Simulation summary

| formula | symmetry | case | functional | remark | result |
|---|---|---|---|---|---|
| MgCuIn | F-43m | - | optPBE-vdW | - | density of states N(E) averaged over approximately EF ± 0.2 eV 0.411 states/eV per atom; Fermi velocity averaged over the Fermi surface 10.44 10⁵ m/s; polycrystalline shear modulus in the Voigt-Reuss-Hill approximation 22.69 GPa; polycrystalline Young's modulus (Hill) 59.76 GPa; C11 87.08 GPa; C12 38.14 GPa |
| CTe₂ | Pa-3 | - | B3LYP | - | computed direct band gap 2.371 eV |
| PtPd₂Nb | P4/mmm | - | MACE-MPA-0 (machine-learned potential) | - | polycrystalline shear modulus in the Voigt-Reuss-Hill approximation 74.95 GPa; polycrystalline Young's modulus (Hill) 198.1 GPa; C11 292.6 GPa; C12 156.2 GPa; C13 139.0 GPa; C33 230.6 GPa |
| L21 AlFeCo₂ | - | ε_[001] = -3.6%, uniaxial | HSE06 hybrid DFT | - | computed band gap 0.00 eV |
| AlIn₃N₂As₂ | R3m | - | r2SCAN meta-GGA | - | D_calc 5.645 g/cm³; ⟨dNN⟩ 2.265 Å; cell length a 3.824 Å; cell length c 38.28 Å; mean N-site bond distance (CN = 4) 2.254 Å |
| Zn4GaAl | Pmmm | - | WC | - | density of states N(E) averaged over approximately EF ± 0.2 eV 0.284 states/eV per atom |
| cubic double perovskite NbAlSr₂O₆ | - | - | HSE06 hybrid DFT | - | onset of the high-absorption region (α ≥ 10/μm) 5.372 eV; 589 nm reflectivity 11.49 %; refractive index n (λ = 589 nm) 2.025; absorption index k at 589 nm 0.000; refractive index n (λ = 193 nm) 1.912; absorption index k at 193 nm 1.399 |
| orthorhombic BeSiN₂ | Pna2₁ | -1.6% (001) biaxial strain | r2SCAN meta-GGA | without LO-TO splitting | highest phonon wavenumber at q = 0 (without LO–TO splitting) 981 cm^-1 |
| ordered Hf₀.₅Zr₁.₅Pd | P4mm | at 8 gigapascals | HSE06 hybrid DFT | - | density of states N(E) averaged over approximately EF ± 0.2 eV 0.469 states/eV per atom |
| K2ThSnSe4 | P2/m | - | DFT (PBEsol) | - | electron effective mass 0.81 m0 |
| In2Ga4N3Sb3 | P3m1 | - | r2SCAN meta-GGA | - | density of states N(E) averaged over approximately EF ± 0.4 eV 0.162 states/eV per atom |
| Hf₂La₄Ca₂ON | I4/mmm | - | PET-OMat-S (machine-learned potential) | - | C44 39.50 GPa; Hill-averaged Poisson ratio 0.259; aggregate compressional wave velocity VP 3.861 km/s; transverse acoustic velocity vT in polycrystalline form 2.202 km/s; Debye temperature from elastic wave velocities 247.9 K |
| Pb₂SSe₂Te | P3m1 | - | rVV10 | - | heat of formation -0.14 eV atom⁻¹ |
| Al₂Ca₃S₆ | R3 | - | DFT (PBEsol) | - | computed direct band gap 2.317 eV |
| PdHf | P4/nmm | - | HSE06 hybrid DFT | without LO-TO splitting | highest phonon wavenumber at q = 0 (without LO–TO splitting) 160 cm^-1 |
| AlMo₄Ti₅ | P4/mmm | - | r2SCAN meta-GGA | - | heat of formation -0.15 eV atom⁻¹ |
| PdFe₄Cr | F-43m | - | mBEEF | - | computed band gap 0.00 eV |
| Tl₂LaAcSe₂S₂ | P2/m | - | HSE12s | - | aggregate compressional wave velocity VP 3.188 km/s; transverse acoustic velocity vT in polycrystalline form 1.788 km/s; Debye temperature from elastic wave velocities 186.5 K |
| NiPtRhW | I-4m2 | - | DFT (PBEsol) | - | directionally averaged resistivity–mean free path product 9.888 10⁻¹⁶ Ω m²; basal-plane ρλ 10.96 10⁻¹⁶ Ω m²; ρλ figure of merit for c-axis transport 8.270 10⁻¹⁶ Ω m²; Hill-averaged Poisson ratio 0.301; aggregate compressional wave velocity VP 5.466 km/s; transverse acoustic velocity vT in polycrystalline form 2.918 km/s |
| ZnCd₂Se₂Te | I-4m2 | - | r2SCAN meta-GGA | - | softest optical mode frequency at q = 0 (negative if unstable) 35.33 cm^-1 |
| In2AlP3 | P3m1 | - | PET-OMAD-S (machine-learned potential) | - | volume 23.7 Å3/atom |
| CdHg2Se3 | Cmc21 | - | r2SCAN meta-GGA | - | heat of formation -0.42 eV atom⁻¹ |
| β-AlCo | - | under +3% shear between [001] and [110] | MEAM (force field) | - | softest optical mode frequency at q = 0 (negative if unstable) 275.5 cm^-1 |
| Ni3In2Ge | P6/mmm | -0.8% biaxial strain in the (11-20) plane | PET-MAD-S 1.6 (machine-learned potential) | without LO-TO splitting | highest phonon wavenumber at q = 0 (without LO–TO splitting) 297 cm^-1 |